According to HSE06 hybrid DFT, triclinic MoLiS2 (#2) has a calculated minimum direct band gap of 1.63 eV and a bandgap calculated with spin–orbit coupling (SOC) of 1.61 eV.
At the HSE06 hybrid DFT level, rhombohedral RaNi2As2O8 (#148) shows a calculated minimum direct band gap of 4.78 eV and a bandgap calculated with spin–orbit coupling (SOC) of 4.77 eV.
According to r2SCAN meta-GGA, rhombohedral RhGaF6 (#148) has a calculated minimum direct band gap of 2.25 eV.
At the r2SCAN meta-GGA level, monoclinic PuBi2YO8 (#12) shows a calculated minimum direct band gap of 1.25 eV and a bandgap calculated with spin–orbit coupling (SOC) of 0.96 eV.
According to HSE06 hybrid DFT, monoclinic C12H8O2S (#4) has a calculated minimum direct band gap of 4.03 eV and a bandgap calculated with spin–orbit coupling (SOC) of 4.03 eV.
At the HSE06 hybrid DFT level, orthorhombic MnYKS3 (#63) shows a calculated minimum direct band gap of 3.15 eV.
At the r2SCAN meta-GGA level, monoclinic GaScBi2O6 (#14) shows a calculated minimum direct band gap of 3.42 eV and a bandgap calculated with spin–orbit coupling (SOC) of 2.65 eV.
According to HSE06 hybrid DFT, monoclinic CoAgCl4 (#13) has a calculated minimum direct band gap of 1.33 eV.
At the HSE06 hybrid DFT level, CdSO3-II (P21/c) shows a calculated minimum direct band gap of 4.96 eV and a bandgap calculated with spin–orbit coupling (SOC) of 4.96 eV.
At the HSE06 hybrid DFT level, triclinic C18H12N6 (#2) shows a calculated minimum direct band gap of 3.95 eV and a bandgap calculated with spin–orbit coupling (SOC) of 3.85 eV.
At the r2SCAN meta-GGA level, Pb2PtPuO6 (C2/m) shows a calculated minimum direct band gap of 0.65 eV and a bandgap calculated with spin–orbit coupling (SOC) of 0.52 eV.
According to HSE06 hybrid DFT, K2TeI4Cl2 (C2/m) has a calculated minimum direct band gap of 2.38 eV, a bandgap calculated with spin–orbit coupling (SOC) of 1.89 eV and a calculated Eg^dir (with SOC) of 2.11 eV.